Computed values

PbCdTeO6 (No. 5); r²SCAN; formation energy: -1.13 eV per atom
Mg2SnSiP4 (No. 82); r2SCAN+rVV10; formation energy: -0.46 eV per atom
LaInO3 (lanthanum indate) (No. 161); r²SCAN; formation energy: -2.77 eV per atom
Cs2InAlF6 (Fm-3m); r2SCAN+rVV10; formation energy: -3.21 eV per atom
LaIr2Si (No. 141); r²SCAN; formation energy: -1.08 eV per atom
Zr3Si3TeSe2 (P4/nmm); r2SCAN+rVV10; formation energy: -1.13 eV per atom
PdGe7V8O32 (No. 42); r2SCAN+U; formation energy: -2.11 eV per atom
Na2NiN (No. 164); r²SCAN; formation energy: -0.16 eV per atom
RbInO2 (No. 61); HSE; formation energy: -1.50 eV per atom
Rb4BaCa3Zr2O10 (No. 5); r²SCAN; formation energy: -2.81 eV per atom
Cs2Ni5Al2V2O14 (No. 2); r2SCAN+U+rVV10; formation energy: -2.12 eV per atom
zinc blende calcium telluride; r²SCAN; formation energy: -1.64 eV per atom [experimental value: CaTe (Fm-3m): formation enthalpy -63 kcal/mol]